{"compound": "HfTe2Cl2(110) surface", "space_group": "C2/m", "system": "10.7 Å film", "method": "GGA-PBEsol", "remark": "doubtful", "density of states within about 0.2 eV of the Fermi level [states/eV per atom]": 0.304}
{"compound": "V3Mo", "system": "(100) film, about 9 Å thick ({100} on the underlying cubic axes)", "method": "HISS", "density of states within about 0.2 eV of the Fermi level [states/eV per atom]": 0.719}